compound & symmetry & method & result \\
\hline
Gd2Cr3O12 & C2/c, monoclinic & harmonic phonons (r2SCAN, with PBEsol+U's Born charges) & r2SCAN-calculated lowest optical vibrational frequency at Γ (minus sign for imaginary modes) 57 1/cm; r2SCAN frequency of the highest-lying Γ phonon before the LO-TO correction 993 1/cm; softest cell-doubling zone-boundary phonon in r2SCAN (imaginary frequencies given as negative) 38 1/cm; phonon ω_min (r2SCAN, negative if imaginary, else 0) 0 1/cm; highest frequency in the r²SCAN phonon dispersion 1009 1/cm; centre of gravity of the r²SCAN vibrational density of states 404 1/cm \\
CsSc4Se6 & P2/m, monoclinic & r2SCAN, harmonic & r2SCAN-calculated lowest optical vibrational frequency at Γ (minus sign for imaginary modes) 37 1/cm; r2SCAN frequency of the highest-lying Γ phonon before the LO-TO correction 293 1/cm; softest cell-doubling zone-boundary phonon in r2SCAN (imaginary frequencies given as negative) 16 1/cm; phonon ω_min (r2SCAN, negative if imaginary, else 0) 0 1/cm; highest frequency in the r²SCAN phonon dispersion 293 1/cm; centre of gravity of the r²SCAN vibrational density of states 149 1/cm \\
TiPt5Si & P4/mmm, tetragonal & r2SCAN, harmonic & r2SCAN-calculated lowest optical vibrational frequency at Γ (minus sign for imaginary modes) 85 1/cm; r2SCAN frequency of the highest-lying Γ phonon before the LO-TO correction 383 1/cm; softest cell-doubling zone-boundary phonon in r2SCAN (imaginary frequencies given as negative) 48 1/cm; phonon ω_min (r2SCAN, negative if imaginary, else 0) 0 1/cm; highest frequency in the r²SCAN phonon dispersion 389 1/cm; centre of gravity of the r²SCAN vibrational density of states 167 1/cm \\
GeTe2 & P63mc & r2SCAN+D4, harmonic & r2SCAN-calculated lowest optical vibrational frequency at Γ (minus sign for imaginary modes) 16 1/cm; r2SCAN frequency of the highest-lying Γ phonon before the LO-TO correction 174 1/cm; softest cell-doubling zone-boundary phonon in r2SCAN (imaginary frequencies given as negative) 11 1/cm; phonon ω_min (r2SCAN, negative if imaginary, else 0) 0 1/cm; highest frequency in the r²SCAN phonon dispersion 174 1/cm; centre of gravity of the r²SCAN vibrational density of states 96 1/cm \\
RuIr3 & P63/mmc & r2SCAN, harmonic & r2SCAN-calculated lowest optical vibrational frequency at Γ (minus sign for imaginary modes) 97 1/cm; r2SCAN frequency of the highest-lying Γ phonon before the LO-TO correction 225 1/cm; softest cell-doubling zone-boundary phonon in r2SCAN (imaginary frequencies given as negative) 77 1/cm; phonon ω_min (r2SCAN, negative if imaginary, else 0) 0 1/cm; highest frequency in the r²SCAN phonon dispersion 235 1/cm; centre of gravity of the r²SCAN vibrational density of states 156 1/cm \\
Bi8Mo7Se14S12 & P3 & r2SCAN+rVV10, harmonic & r2SCAN-calculated lowest optical vibrational frequency at Γ (minus sign for imaginary modes) 5 1/cm; r2SCAN frequency of the highest-lying Γ phonon before the LO-TO correction 464 1/cm; softest cell-doubling zone-boundary phonon in r2SCAN (imaginary frequencies given as negative) 3 1/cm; phonon ω_min (r2SCAN, negative if imaginary, else 0) 0 1/cm; highest frequency in the r²SCAN phonon dispersion 465 1/cm; centre of gravity of the r²SCAN vibrational density of states 194 1/cm \\
Y2Hf3N6 & C2/m, monoclinic & r2SCAN, harmonic & r2SCAN-calculated lowest optical vibrational frequency at Γ (minus sign for imaginary modes) 54 1/cm; r2SCAN frequency of the highest-lying Γ phonon before the LO-TO correction 655 1/cm; softest cell-doubling zone-boundary phonon in r2SCAN (imaginary frequencies given as negative) 27 1/cm; phonon ω_min (r2SCAN, negative if imaginary, else 0) 0 1/cm; highest frequency in the r²SCAN phonon dispersion 662 1/cm; centre of gravity of the r²SCAN vibrational density of states 337 1/cm \\
RbKHf4Sb4ON & P4/mmm, tetragonal & r2SCAN, harmonic & r2SCAN-calculated lowest optical vibrational frequency at Γ (minus sign for imaginary modes) -26 1/cm; r2SCAN frequency of the highest-lying Γ phonon before the LO-TO correction 563 1/cm; softest cell-doubling zone-boundary phonon in r2SCAN (imaginary frequencies given as negative) -25 1/cm; phonon ω_min (r2SCAN, negative if imaginary, else 0) -26 1/cm; highest frequency in the r²SCAN phonon dispersion 578 1/cm \\
ZrCu2Si2 & I4/mmm, tetragonal & r2SCAN, harmonic & r2SCAN-calculated lowest optical vibrational frequency at Γ (minus sign for imaginary modes) 150 1/cm; r2SCAN frequency of the highest-lying Γ phonon before the LO-TO correction 528 1/cm; softest cell-doubling zone-boundary phonon in r2SCAN (imaginary frequencies given as negative) 100 1/cm; phonon ω_min (r2SCAN, negative if imaginary, else 0) 0 1/cm; highest frequency in the r²SCAN phonon dispersion 528 1/cm; centre of gravity of the r²SCAN vibrational density of states 235 1/cm \\
NbFeSn & F-43m, cubic & r2SCAN, harmonic & r2SCAN-calculated lowest optical vibrational frequency at Γ (minus sign for imaginary modes) 196 1/cm; r2SCAN frequency of the highest-lying Γ phonon before the LO-TO correction 259 1/cm; softest cell-doubling zone-boundary phonon in r2SCAN (imaginary frequencies given as negative) 91 1/cm; phonon ω_min (r2SCAN, negative if imaginary, else 0) 0 1/cm; highest frequency in the r²SCAN phonon dispersion 268 1/cm; centre of gravity of the r²SCAN vibrational density of states 179 1/cm \\
TiTaPd6 & P6_3/mmc, hexagonal & r2SCAN, harmonic & r2SCAN-calculated lowest optical vibrational frequency at Γ (minus sign for imaginary modes) 56 1/cm; r2SCAN frequency of the highest-lying Γ phonon before the LO-TO correction 235 1/cm; softest cell-doubling zone-boundary phonon in r2SCAN (imaginary frequencies given as negative) 40 1/cm; phonon ω_min (r2SCAN, negative if imaginary, else 0) 0 1/cm; highest frequency in the r²SCAN phonon dispersion 236 1/cm; centre of gravity of the r²SCAN vibrational density of states 147 1/cm \\
Be3ScN3 & P6_3/mmc, hexagonal & r2SCAN, harmonic & r2SCAN-calculated lowest optical vibrational frequency at Γ (minus sign for imaginary modes) 127 1/cm; r2SCAN frequency of the highest-lying Γ phonon before the LO-TO correction 1122 1/cm; softest cell-doubling zone-boundary phonon in r2SCAN (imaginary frequencies given as negative) 78 1/cm; phonon ω_min (r2SCAN, negative if imaginary, else 0) 0 1/cm; highest frequency in the r²SCAN phonon dispersion 1124 1/cm; centre of gravity of the r²SCAN vibrational density of states 530 1/cm \\